Simulation summary

1. amorphous SiO₂ surface with an OH density of 4.1 nm⁻², reaction O-H* + HfCp(NMe2)3 → O-Hf(C5H5)(NMe2)2* + HNMe2 (HfCp(NMe2)3 = (cyclopentadienyl)tris(dimethylamido)hafnium) at a full inhibitor layer of trimethoxy(phenyl)silane (bound by SiPh(OMe)3 + H* → SiC8H11O2* + CH4O; 2.1 per nm²), less one molecule per cell,, 1.45 nm² cell, gas at 10 Pa: transition-state theory on optB88-vdW//r2SCAN+rVV10 (remark: not checked against measurements; one patch of a glass that a learned potential made; the reference layer relaxed to a lower form; the slab has a lower form; with estimated vibrations) log10 of the net rate per site in s⁻¹ at 150 °C, ignoring competing reactions 4.1, log10 of the net rate per site in s⁻¹ at 250 °C, ignoring competing reactions 4.1, log10 of the net rate per site in s⁻¹ at 350 °C, ignoring competing reactions 4.0
2. bare Ru(0001), reaction Ti(NMe2)4 → C8H23N4Ti* + H* (by C-H scission; Ti(NMe2)4 = tetrakis(dimethylamido)titanium) at a full inhibitor layer of acetic acid (bound by AcOH → C2H3O2* + ½ H2; 7.6 per nm²), less one molecule per cell,, 1.57 nm² cell, gas at 10 Pa: transition-state theory on optB88-vdW//r2SCAN+rVV10 (remark: not checked against measurements; a product has no bond to the surface, and might desorb; assumes that the H is carried off; with estimated vibrations) log10 of the net rate per site in s⁻¹ at 150 °C, ignoring competing reactions -13.0, log10 of the net rate per site in s⁻¹ at 250 °C, ignoring competing reactions -11.8, log10 of the net rate per site in s⁻¹ at 350 °C, ignoring competing reactions -11.0
3. amorphous Si3N4 with 4.3 NH2 and 4.3 NH per nm², reaction N-H* + HfCl4 → N-HfCl3* + HCl at a full inhibitor layer of benzoic acid (bound by PhCOOH + NH2* → C7H5O2* + NH3; 4.3 per nm²), less one molecule per cell,, 1.16 nm² cell, gas at 10 Pa: transition-state theory on r2SCAN+rVV10 (remark: not checked against measurements; its edge-sharing tetrahedra may be unusually reactive; one patch of a glass that a learned potential made; the slab has a lower form; with estimated vibrations) log10 of the net rate per site in s⁻¹ at 150 °C, ignoring competing reactions -14.0, log10 of the net rate per site in s⁻¹ at 250 °C, ignoring competing reactions -11.7, log10 of the net rate per site in s⁻¹ at 350 °C, ignoring competing reactions -10.1
4. amorphous HfO₂ surface with an OH density of 6.7 nm⁻², reaction O-H* + HfCp(NMe2)3 → O-Hf(C5H5)(NMe2)2* + HNMe2 (HfCp(NMe2)3 = (cyclopentadienyl)tris(dimethylamido)hafnium) at a full inhibitor layer of (dimethylamino)trimethylsilane (bound by SiMe3(NMe2) + H* → SiC3H9* + C2H7N; 2.5 per nm²), 1.19 nm² cell, gas at 10 Pa: transition-state theory on HSE06-D3(BJ)//r2SCAN+rVV10 (remark: not checked against measurements; a surface atom is drawn up, over an unknown barrier; an unconfirmed saddle; one patch of a glass that a learned potential made; other bonds change too; the separated products may be too high; with estimated vibrations) log10 of the net rate per site in s⁻¹ at 150 °C, ignoring competing reactions -21.8, log10 of the net rate per site in s⁻¹ at 250 °C, ignoring competing reactions -19.0, log10 of the net rate per site in s⁻¹ at 350 °C, ignoring competing reactions -17.1